- Sn$_{2}$AgCo (space group Pmn2$_{1}$), (010) face, thickness t = 6.9 Å: PBE mean distance to the nearest neighbour 2.656 Å, distance between the film's outermost nuclei 6.519 Å, shortest distance between two atoms 2.589 Å
- HfSSe (space group P2$_{1}$/m), isolated sheet, number of layers: 1: optB88-vdW ionization energy 6.14 eV
- Zn$_{4}$CdS$_{4}$Te (space group R3m): PET-OMAD-S+D3(BJ) (machine-learned potential) bulk modulus 69 GPa
- CuPt-ordered Ga2AsSb (space group R3m): PET-OMAD-S (machine-learned potential) volume 25.6 Å³ per atom
- scandium sesquioxide (space group R$\bar{3}$c), (0001) face, thickness t = 9.4 Å: PBE (remark: doubtful: it includes the strain energy of another functional's geometry) surface energy 1.36 J/m²
- GaTeCl (space group Pnnm): PBE0@PBE theoretical smallest direct gap 3.633 eV
- zinc tin antimonide, (110)-oriented film, thickness ≈ 9 Å, As substituted for the outermost Sb: r²SCAN electron affinity 4.48 eV
- Ga$_{2}$InAlS$_{6}$ (space group R3), Ge replacing Ga (GeGa) (site 1 of 2), 1-in-6 replacement: PBEsol (remark: doubtful: the moment doesn't fit the electron count, so bands are partly filled on this k-mesh) theoretical widest gap near the Fermi level 0.376 eV, theoretical gap between filled and empty levels 0.000 eV
- SnZrS$_{4}$ (space group P2/m), isolated sheet, 3 monolayers: r²SCAN+rVV10 cleavage energy 0.28 J/m²
- NiBe (space group Pm$\bar{3}$m), (110) face, thickness t = 7.3 Å: vdW-DF-cx work function 5.17 eV
- MoWGe$_{2}$Si$_{2}$ (space group Amm2): PBE volume 14.5 Å³ per atom
- Sn$_{2}$SiGeO$_{8}$ (space group Immm), neutral Ge on the Sn site (GeSn), 24 atoms per supercell, pure elements as reference: LDA (remark: doubtful: it includes the strain energy of another functional's geometry) formation energy 0.33 eV
- NbTa$_{5}$N$_{6}$ (space group Pmm2), O replacing N (ON) (site 3 of 4), 1-in-12 replacement: r²SCAN substitution energy -0.55 eV
- In2TeSe, sheet: PBE (remark: doubtful) electron affinity 4.31 eV
- NiPdGeSi (space group P2$_{1}$), (001) face, thickness t = 16.7 Å: r²SCAN+rVV10 density of states within about 0.2 eV of the Fermi level 0.386 states/eV per atom
- tin antimonide, (001)-oriented film, thickness ≈ 9 Å: PBE density of states within about 0.2 eV of the Fermi level 0.673 states/eV per atom
- ZrHf$_{2}$CN$_{2}$ (space group P3m1), neutral Hf on the Zr site (HfZr), cell size N$_{atoms}$ = 24: r²SCAN density of states within about 0.4 eV of the Fermi level 0.272 states/eV per atom
- α-elemental gallium, (010) face, thickness t = 19.1 Å: PBE density of states within about 0.2 eV of the Fermi level 0.435 states/eV per atom
- D019 Mg$_{0.25}$Cd$_{0.75}$: PBEsol (remark: doubtful) density of states within about 0.4 eV of the Fermi level 0.272 states/eV per atom
- CdCl2 (space group R-3m), sheet, 3 layers: LDA ionization energy 8.13 eV
- BP, (110) film, about 10 Å thick, with As for the outermost P: PBE theoretical smallest direct gap 1.760 eV
- YSc2Al2N5 (space group C2/m), (100) surface, 4.6 Å film: PET-MAD-S 1.6+D3(BJ) (machine-learned potential) surface energy 3.47 J/m²
- 1T-stannic selenide (space group P$\bar{3}$m1), isolated sheet, 2 monolayers: MS2 ionization energy 6.20 eV
- NbMoReS6 (space group Cm): PET-MAD-S 1.6+D3(BJ) (machine-learned potential) (remark: without LO-TO splitting) highest zone-center phonon 415 cm⁻¹